Task: estimate the RPBE result for rhombohedral Pd6Al (space group No. 166) (remark: +1.10 eV and +1.34 eV on other faces).
Answer: RPBE adsorption energy difference E_ads(H) − E_ads(S) 0.92 eV

Task: estimate the RPBE result for monoclinic PtIn (space group No. 12) (remark: +0.29 eV on another face).
Answer: RPBE adsorption energy difference E_ads(H) − E_ads(S) 0.59 eV